First-principles data

According to LAK on r²SCAN geometries, an H atom (neighbours Zn at 1.82 Å (which has 3 O), In at 1.95 Å (4 O), In at 2.17 Å (5 O); nearest O at 2.73 and 2.76 Å) at an O vacancy holding two H (charge +1; as two H on metals; the missing O was bonded to 2 In and 2 Zn; nearest metals Zn at 1.9 Å, In at 2.1 Å, In at 2.3 Å, Zn at 3.0 Å and Zn at 3.4 Å) in amorphous In-Zn-O with In:Zn = 1:2 (remark: a learned potential made the glass; this form is never the stable one in HSE06) has a ¹H isotropic hyperfine coupling constant of 20.7 MHz, a ¹H A-tensor principal value (smallest by absolute value) of 17.9 MHz, a middle eigenvalue of the ¹H hyperfine matrix (ordered by magnitude) of 18.8 MHz and a ¹H A-tensor principal value (largest by absolute value) of 25.5 MHz.